DFT results

[DFT (LDA)] Hf2ZrBa3O9 (space group P4/mmm, no. 123), uniaxial ε_[001] = +3%, ε_⊥ = 0: energy relative to the unstrained cell = 12.64 meV/atom, uniaxial stress, positive in tension = 9.475 GPa
[rVV10] VBN2 (space group P-6m2) (remark: not the ground state): density of states at the Fermi level = 0.513 states/eV per atom, mean Fermi velocity = 2.783 10⁵ m/s, spin polarisation near the Fermi level = 35.16 %
[DFT-PBEsol] AuInS3 (space group Cc, no. 9), -1.5% (001) biaxial strain: lattice constant a = 5.793 Å, lattice constant b = 12.43 Å, lattice constant c = 6.465 Å, density = 6.008 g/cm³, mean distance to the nearest neighbour = 2.397 Å, shortest distance from S to its first shell of neighbours = 2.345 Å
[DFT-PBE] InZnLu6C2 (space group P4/mmm, no. 123): density of states within about 0.2 eV of the Fermi level = 0.692 states/eV per atom
[DFT (LDA)] ordered In0.125Ga0.875P (space group P3m1, no. 156): volume = 20.2 Å³ per atom
[DFT (r2SCAN)] ordered Hf0.5Zr0.5Ta0.5Nb0.5O4 (space group Cmm2, no. 35), uniaxial ε_[100] = +3%, ε_⊥ = 0: energy relative to the unstrained cell = 13.69 meV/atom, uniaxial stress, positive in tension = 11.79 GPa
[PET-OMat-S (machine-learned potential)] GeSb (space group Fm-3m, no. 225), using the SnSb cell parameters: shear modulus (Hill average) = 13.95 GPa, Young's modulus (Hill average) = 35.06 GPa, elastic constant C11 = 55.13 GPa, elastic constant C12 = 8.41 GPa, elastic constant C44 = 9.75 GPa, Poisson's ratio (Hill average) = 0.256
[DFT (r2SCAN)] Ca2Sn (space group P63/mmc), on the lattice of Ca2Ge: density of states within about 0.2 eV of the Fermi level = 0.066 states/eV per atom
[DFT-PBE] Na4SiCO6 (space group C2, no. 5): density = 2.382 g/cm³, mean distance to the nearest neighbour = 1.741 Å, lattice constant a = 5.389 Å, lattice constant b = 10.32 Å, lattice constant c = 6.189 Å, β of the conventional cell = 112.6 °
[DFT (r2SCAN)] Sn2Ag3Au3 (space group Amm2, no. 38) (remark: doubtful): density of states within about 0.2 eV of the Fermi level = 0.280 states/eV per atom
[revPBE] InGaS2 (space group R3m) (remark: doubtful: it includes the strain energy of another functional's geometry): formation energy = -0.50 eV per atom
[revPBE] NiPt3Ge2Si2 (space group Pm, no. 6), -1.2% [001] uniaxial strain: calculated band gap = 0.00 eV
[PBE+D3(BJ)] Hf3S3Te2Se (space group P31m), -1% uniaxial strain along [11-20]: volume = 24.4 Å³ per atom
[HSE03] SnTiS4, free-standing 2D crystal: electron affinity = 6.29 eV
[DFT-PBEsol] Y2Ge2O5 (space group P-3m1, no. 164), using the Sc2Ge2O5 cell parameters: calculated band gap = 0.93 eV
[DFT-PBE] SiNi3 (space group Pm-3m): volume = 10.8 Å³ per atom